DFT results

BEEF-vdW run on Ba4SbS2 (P21/m), neutral H interstitial, 28-atom cell finished: density of states within about 0.4 eV of the Fermi energy = 0.470 states/eV per atom
HISS run on Ga3SSeTe, substitutional Al on the Ga site (next to 1 Ga, 1 S and 2 Te) in a sheet, Al doping level: 16.7% (remark: doubtful) finished: ionization potential = 6.08 eV
HSE12s run on CdI4V (No. 12), 2D sheet, layer count 1 finished: net spin moment = 0.50 Bohr magnetons per atom
r2SCAN+rVV10 run on Co2GeNSr (No. 63), (100)-oriented surface, slab thickness = 3.9 Å finished: density of states within about 0.2 eV of the Fermi energy = 0.776 states/eV per atom
PBEsol run on Ca2MgNi2 (No. 71), (100)-oriented surface, slab thickness = 12.4 Å finished: density of states within about 0.2 eV of the Fermi energy = 0.507 states/eV per atom
OFR2 run on Hf2NiP (No. 11) finished: density of states within about 0.4 eV of the Fermi energy = 0.618 states/eV per atom
HSE12 run on BaCu3S3 (No. 148), substitutional Cl on the S site, 1 out of 12 (remark: doubtful: the average over energy may be far from the value at the Fermi level itself, and can even change the other way) finished: density of states within about 0.4 eV of the Fermi energy = 0.326 states/eV per atom
PBEsol run on Pb4SnSeTe4 (I4mm), neutral Pb vacancy (site 4 of 4), 30-atom cell, from the pure elements finished: formation energy E_f = 1.83 eV
HISS run on Co5Ga6Ni (No. 65) finished: calculated Eg = 0.00 eV
PBEsol+DMFT run on Ba3CaFe2O9 (No. 164) finished: max. long-lived d moment (PM state) = 2.899 μB, largest instantaneous d-electron local moment = 3.164 μB
HISS run on Hg3MgTe4 (No. 31), neutral Te vacancy defect (site 1 of 3), 32-atom supercell finished: calculated largest gap near EF = 1.533 eV, calculated HOMO-LUMO gap = 1.533 eV
rVV10 run on SSb2Se2 (No. 160) finished: bulk modulus = 40 GPa
HSE06 run on Ir3RuSi4Y2 (No. 21), substitutional Sb on the Si site (site 2 of 3), 1 out of 12 finished: density of states within about 0.4 eV of the Fermi energy = 0.358 states/eV per atom
HSEsol run on GeInMg2Sr (No. 107) finished: density of states within about 0.2 eV of the Fermi energy = 0.222 states/eV per atom
MACE-MPA-0 (machine-learned potential) run on Mo6NbW (No. 123), substitutional Mn on the W site, 1 out of 4 finished: ΔE_sub = 0.43 eV
PBEsol run on Al15C8GeO8 (No. 166) finished: calculated largest gap near EF = 0.461 eV, calculated HOMO-LUMO gap = 0.000 eV